1. Cu2Sb-type manganese aluminum germanide (P4/nmm), (100) face, 9.6 Å slab: DFT-PBEsol γ_surf 1.6 J/m²
2. ScInGaN₃ (P3m1), (112̄0) face, 4.8 Å slab: PET-OMat-S (machine-learned potential) γ_surf 1.8 J/m²
3. Ti (P6/mmm), (0001) surface, 13.2 Å film: MEAM (force field) γ_surf 2.2 J/m²; vs measured: Ti (phase not stated): mean surface energy 1.69 J/m² (at the melting point)
4. brannerite-type cadmium metavanadate, (010) face, 7.1 Å slab: DFT-PBEsol γ_surf 0.7 J/m²
5. wolframite-type zinc tungstate, (001) face, 7.4 Å slab: DFT-PBEsol γ_surf 1.2 J/m²
6. CoNiGeSi (P2₁/m), (001) face, 5.8 Å slab: DFT-PBEsol γ_surf 1.9 J/m²
7. FePdNi (Imm2), (010) face, 3.5 Å slab: DFT (LDA) (remark: doubtful: it includes the strain energy of another functional's geometry) γ_surf 2.6 J/m²
8. Ga₂AlP₃ (I4̄m2), (100) face, 3.9 Å slab: PBE+D3 (remark: doubtful: it includes the strain energy of another functional's geometry) γ_surf 0.8 J/m²